Computed values

[transition-state theory on optB88-vdW//r²SCAN+rVV10] clean ruthenium (0001) surface, reaction Ru(chd)(CO)3 → Ru(chd)(CO)3* (between the inhibitors; Ru(chd)(CO)3 = tricarbonyl(1,3-cyclohexadiene)ruthenium) at a full inhibitor layer of (dimethylamino)trimethylsilane (bound by SiMe3(NMe2) → SiC5H14N* + ½ H2; 1.9 per nm²), 1.57 nm² surface unit cell, gas-phase pressure of 10 Pa (remark: not checked against measurements; from a constrained structure, not a true saddle; may include the layer's own decomposition; the inhibitors move aside, over an unknown barrier; the top may be a constrained point on the way into the layer; with estimated vibrations): log10 of the net rate per site in s⁻¹ at 150 °C, ignoring competing reactions = 4.2
[HSE06-D3(BJ)//r²SCAN+rVV10] hydroxylated wurtzite ZnO(0001), with 5.6 bridging OH per nm², reaction O-[C3H9Si]* + HfCl4 → O-HfCl3* + [C3H9Si]Cl at a full inhibitor layer of (dimethylamino)trimethylsilane (bound by SiMe3(NMe2) + H* → SiC3H9* + C2H7N; 2.8 per nm²), 1.44 nm² cell (remark: not checked against measurements; the polar slab has an unscreened field): E(separated products) − E(separated reactants) = -1.78 eV
[r²SCAN+rVV10] TiN(111), with a full layer of O in the places of the next N, and H on one O in three, carrying the product of O-H* + CoCp2 → O-Co(C5H5)* + CpH, H2 adsorbed, 0.93 nm² surface unit cell (remark: the precursor's own reaction is doubtful): μ_cell(after adsorption) − μ_cell(before adsorption), positive for the positive end outward = -0.02 e Å, ΔWF upon adsorption = 0.04 eV, shift in the adsorption energy due to zero-point vibrations = 0.06 eV, harmonic adsorption entropy at 250 °C and 1 bar = -71 J/(mol K)
[r²SCAN+rVV10] amorphous SiO2 surface with an OH density of 4.1 nm⁻², reaction O-[C3H9Si]* + GaCl3 → O-GaCl2* + [C3H9Si]Cl at a full inhibitor layer of (dimethylamino)trimethylsilane (bound by SiMe3(NMe2) + H* → SiC3H9* + C2H7N; 2.8 per nm²), 1.45 nm² surface unit cell (remark: one patch of a glass that a learned potential made; the slab has a lower form): partial charge of the reacting O atom at the transition state from Bader analysis = -1.53 e, partial charge of the reacting Si atom at the transition state from Bader analysis = 2.84 e, partial charge of the reacting Ga atom at the transition state from Bader analysis = 1.73 e, partial charge of the reacting Cl atom at the transition state from Bader analysis = -0.61 e
[transition-state theory on optB88-vdW//r²SCAN+rVV10] clean tungsten (110) surface, reaction [C6H6N]* + AlCl3 → Cl* + [C6H6N]AlCl2* at a full inhibitor layer of aniline (bound by aniline → C6H6N* + ½ H2; 2.7 per nm²), 1.48 nm² surface unit cell, gas-phase pressure of 10 Pa (remark: not checked against measurements; with estimated vibrations): Arrhenius activation energy of the surface reaction starting from the adsorbed state at 250 °C = 1.33 eV, log10 of the rate constant from the adsorbed state in s⁻¹ at 250 °C = 0.3, base-10 logarithm of the reverse rate coefficient in s⁻¹ at 250 °C = 4.5, log₁₀ of the forward reaction rate per surface site (s⁻¹) at 250 °C, back reaction ignored = 0.3
[optB88-vdW//r²SCAN+rVV10] Mo native oxide, modeled as a-MoO3 with 4.1 OH/nm², reaction O-H* + MoCl5 → O-MoCl4* + HCl at a full inhibitor layer of bis(dimethylamino)dimethylsilane (bound by SiMe2(NMe2)2 + H* → SiC4H12N* + C2H7N; 2.0 per nm²), 1.46 nm² surface unit cell (remark: not checked against measurements; one patch of a glass that a learned potential made): ΔE_r for forming the adsorbed products from the non-interacting reactants = -0.91 eV, E(separated products) − E(separated reactants) = -0.57 eV
[rev-vdW-DF2//r²SCAN+rVV10] amorphous HfO2 with 6.7 OH per nm², inhibitor layer of benzoic acid (bound by PhCOOH + OH* → C7H5O2* + H2O), 1.19 nm² cell (remark: r2SCAN+rVV10 missed its lab check on layers' densities and losses; one patch of a glass that a learned potential made): areal density at saturation (limit: no sites left, or further molecules bound more than 1.0 eV less strongly than the first) = 5.0 molecules per nm²
[transition-state theory on r²SCAN+rVV10] bare Cu(111), reaction [C2H3O2]* + Ru(chd)(CO)3 → [C2H3O2]Ru(chd)(CO)2* + CO (Ru(chd)(CO)3 = tricarbonyl(1,3-cyclohexadiene)ruthenium) at a full inhibitor layer of acetic acid (bound by AcOH → C2H3O2* + ½ H2; 6.7 per nm²), 1.48 nm² cell, gas at 10 Pa (remark: not checked against measurements; an unconfirmed saddle; with estimated vibrations): log10 of the net rate per site in s⁻¹ at 150 °C, ignoring competing reactions = -21.7, log10 of the net rate per site in s⁻¹ at 250 °C, ignoring competing reactions = -17.6, log10 of the net rate per site in s⁻¹ at 350 °C, ignoring competing reactions = -14.8
[transition-state theory on optB88-vdW//r²SCAN+rVV10] wurtzite CoO(0001) with 5.7 bridging OH per nm² (a model of cobalt's native oxide), carrying the product of O-H* + Mo(NtBu)2(NMe2)2 → O-Mo(NtBu)2(NMe2)* + HNMe2, reaction Mo(NtBu)2(NMe2)* + H2 → MoH(NtBu)2* + HNMe2, 1.40 nm² cell, gas at 10 Pa (remark: not checked against measurements; the reference surface relaxed to a lower form; this method nearly closes the oxide's gap; with estimated vibrations): log10 of the net rate per site in s⁻¹ at 150 °C, ignoring competing reactions = -12.4, log10 of the net rate per site in s⁻¹ at 250 °C, ignoring competing reactions = -9.5, log10 of the net rate per site in s⁻¹ at 350 °C, ignoring competing reactions = -7.5, log10 of the net rate per site in s⁻¹ at 450 °C, ignoring competing reactions = -6.1
[transition-state theory on r²SCAN+rVV10] amorphous RuO2 film on Ru(0001) bearing 3.8 OH/nm² (model of the native oxide on Ru), reaction Ru(chd)(CO)3 → Ru(chd)(CO)2* + CO (Ru(chd)(CO)3 = tricarbonyl(1,3-cyclohexadiene)ruthenium), 1.57 nm² surface unit cell, gas-phase pressure of 10 Pa (remark: this method missed its lab check on sticking probabilities; a lower, reacted state exists; a structure isn't fully relaxed; one patch of a glass that a learned potential made; other bonds change too; with estimated vibrations): Arrhenius activation energy of the surface reaction starting from the adsorbed state at 250 °C = 0.63 eV, log10 of the frequency factor for reaction of the adsorbed molecule in s⁻¹ at 250 °C = 11.9, log10 of the rate constant from the adsorbed state in s⁻¹ at 250 °C = 5.8, base-10 logarithm of the reverse rate coefficient in s⁻¹ at 250 °C = 11.2, log10 of the reactive uptake coefficient at 250 °C = -3.0
[rev-vdW-DF2//r²SCAN+rVV10] amorphous Al2O3 surface with an OH density of 7.2 nm⁻², reaction SiHCl3 → SiHCl2* + Cl* (with one of the surface's OH pulled off it and onto the Si, so that the unit has no bond to the surface), 1.11 nm² surface unit cell (remark: not checked against measurements; a product has no bond to the surface, and might desorb; one patch of a glass that a learned potential made; other bonds change too; the slab has a lower form): ΔE_r for forming the adsorbed products from the non-interacting reactants = -0.87 eV
[transition-state theory on HSE06-D3(BJ)//r²SCAN+rVV10] hydroxylated ZrO2(-111) in the monoclinic phase, with 4.5 bridging OH/nm², reaction C2H5O* + H2O → EtOH + OH* at a full inhibitor layer of ethanol (bound by EtOH + OH* → C2H5O* + H2O; 4.5 per nm²), 1.33 nm² surface unit cell, gas-phase pressure of 10 Pa (remark: r2SCAN+rVV10 missed its lab check on layers' densities and losses; a lower path may exist): Arrhenius activation energy of the surface reaction starting from the adsorbed state at 250 °C = 0.78 eV, log10 of the rate constant from the adsorbed state in s⁻¹ at 250 °C = 5.4, base-10 logarithm of the reverse rate coefficient in s⁻¹ at 250 °C = 12.9, log10 of the reactive uptake coefficient at 250 °C = -2.3
[transition-state theory on r²SCAN+rVV10 (no better than guessing on published processes)] Ru(0001)(2×2)-O with O at θ = 0.25 in hcp hollows compared to a-SiO2 with 4.1 OH per nm², initial uptake of (cyclopentadienyl)tris(dimethylamido)hafnium with no inhibitor, precursor pressure of 10 Pa (remark: this method missed its lab check on sticking probabilities; first steps on ideal surfaces, not a film's selectivity; one patch of a glass that a learned potential made; the slab has a lower form; this approach missed its lab check on selectivity; uptake on O-covered Ru may be too high): log10 of the uptake rate on Ru covered with O relative to that on SiO2, 150 °C = 0.0, log10 of the uptake rate on Ru covered with O relative to that on SiO2, 250 °C = 0.0, log10 of the uptake rate on Ru covered with O relative to that on SiO2, 350 °C = 0.0